Computed values

Task: estimate the r2SCAN meta-GGA result for La3Hf2N6 (I4/mmm).
Answer: unscreened plasma energy of free electrons 2.09 eV, least unscreened plasma energy over polarisations 0.25 eV, lowest plasmon 0.89 eV, width of clear window above plasmon 0.00 eV, sunlight absorbed by an opaque piece 74 % and daylight through a 10 nm film 73 %

Q: What does r²SCAN+U give for alluaudite-like AgNi3(HPO4)2(PO4)?
A: The mean Bader basin volume (Ag) is 17.2 Å³, the mean Bader basin volume (Ni) is 9.0 Å³, the mean Bader basin volume (H) is 1.2 Å³, the mean Bader basin volume (P) is 2.8 Å³ and the mean Bader basin volume (O) is 13.0 Å³.

Q: What does r²SCAN+rVV10 give for C12H28O4P2PtS4 (P-1)?
A: The field gradient Vzz (P) is 1.70 ×10²¹ V/m² and the field gradient's asymmetry (P) is 0.94.

Q: What does r²SCAN+U give for ZnMnCr2F8 (C2/m)?
A: The quadrupole coupling size (Mn) is 37.9 MHz, the highest NQR line (Mn) is 10.7 MHz, the field gradient Vzz (Cr) is -4.86 ×10²¹ V/m², the field gradient's asymmetry (Cr) is 0.02, the quadrupole coupling size (Cr) is 17.6 MHz and the highest NQR line (Cr) is 8.82 MHz.

Task: estimate the r²SCAN+rVV10 result for Hf2TeS6 (C2/m).
Answer: mean Bader basin volume (Hf) 12.2 Å³, mean Bader basin volume (Te) 18.7 Å³ and mean Bader basin volume (S) 28.3 Å³

Q: What does r2SCAN meta-GGA give for V3Ir2Pt (Imma)?
A: The net moment is 0.04 μB/atom.

Q: What does r²SCAN+rVV10 give for Ruddlesden–Popper Cs3Pb2Br7?
A: The computed least direct gap with spin-orbit coupling is 1.34 eV.

Q: What does r2SCAN meta-GGA give for Nb10Ga6N (P-31m)?
A: The colour CIELAB (L*) is 79, the colour CIELAB (a*) is 0.00, the colour CIELAB (b*) is 4 and the colour CIELAB (C*) is 4.

Q: What does r²SCAN+rVV10 give for Ba4RhCuZn2 (P-6m2)?
A: The mean interband ε2 from 800 to 2500 nm is 29.

Task: estimate the r2SCAN meta-GGA result for TiNbMoMn (F-43m).
Answer: colour CIELAB (L*) 82, colour CIELAB (a*) 1, colour CIELAB (b*) 8 and colour CIELAB (C*) 8

Q: What does r2SCAN meta-GGA give for Ba2NpO2N2 (I4/mmm)?
A: The computed least direct gap is 1.13 eV and the computed band gap with spin-orbit coupling is 0.81 eV.

Q: What does r2SCAN meta-GGA give for PaFe2B6 (Immm)?
A: The energy of formation is -0.48 eV/atom.